DFT results

[PET-OMat-S (machine-learned potential)] InAlPSb (P3m1): minimum optical phonon frequency ω_min at the Γ point (imaginary modes negative) = 46.62 cm⁻¹
[PET-OMAD-S (machine-learned potential)] Mg2SnSiN4 (No. 82): minimum optical phonon frequency ω_min at the Γ point (imaginary modes negative) = 217.8 cm⁻¹